Simulation summary

According to r²SCAN+rVV10 on rev-vdW-DF2 geometries, an ordered monolayer of the thiol C7H8S (R-SH → RS* + ½ H2, R = benzyl) on unmodified RuAl (110) surface (remark: this kind of calculation missed its lab check; r2SCAN+rVV10's magnetism here may be an artefact; at one density or more, a ring has leant over, and binds through its carbons) has a packing density with the lowest energy per molecule (out of 3.19 and 3.99) of 3.19 molecules/nm².
At the BEEF-vdW on rev-vdW-DF2 geometries level, an ordered monolayer of the carboxylic acid C12H25NO2 (R-COOH → RCOO* + H*, R = 11-aminoundecyl, H* on a surface anion) on bare AlN(10-10) (remark: this kind of calculation missed its lab check) shows a packing density with the lowest energy per molecule (out of 2.59, 3.24 and 4.32) of 3.24 molecules/nm².
According to r²SCAN+rVV10 on rev-vdW-DF2 geometries, an ordered monolayer of the phosphonic acid C7H9O3P (R-PO(OH)2 → RPO3H* + ½ H2, R = benzyl) on unmodified NiAl (110) surface (remark: this kind of calculation missed its lab check) has a packing density with the lowest energy per molecule (out of 3.46 and 4.33) of 3.46 molecules/nm².
At the BEEF-vdW on rev-vdW-DF2 geometries level, an ordered monolayer of the phosphonic acid C18H39O3P (R-PO(OH)2 → RPO3H* + H*, R = octadecyl, H* on a surface anion) on unpassivated (110) face of rutile-structured TiO2 (remark: this kind of calculation missed its lab check; sensitive to the slab's thickness; at one density or more, not every molecule is bonded to the surface; at one density or more, protons moved, so the layer isn't quite the equation's product) shows a packing density with the lowest energy per molecule (out of 2.61, 3.49 and 5.23) of 2.61 molecules/nm².